* bare (111)-oriented copper surface, ordered monolayer of the phosphonic acid C11H25O3P (R-PO(OH)2 → RPO3H* + ½ H2, R = undecyl), 5.21 molecules per square nanometre, with 2 in the computational cell: r²SCAN+rVV10 on rev-vdW-DF2 geometries (remark: not checked against measurements) energy of reaction per attached molecule starting from the unfunctionalised substrate and the gas (negative if downhill) -2.49 eV, φ (uncoated substrate) 4.95 eV